crystal	space group	case	method	calculated smallest direct gap [eV]
In2Al3GaAs4P2	#8	at 2 GPa	N12	0.846